Calculated properties

Calculations on the ligand transfer O* + Hacnac → O-H* + acnac* (acnac = 4-iminopent-2-en-2-olate), which hands acnac to a top Ti atom (originally bonded to 5 O) on bare rutile TiO2(110) (1.15 nm² cell) with r²SCAN+rVV10 (remark: sensitive to the slab's thickness) yield a Bader charge of the reacting Ti atom at the transition state of 2.38 e, a Bader charge of the reacting H atom at the transition state of 0.59 e and a Bader charge of the reacting N atom at the transition state of -1.33 e.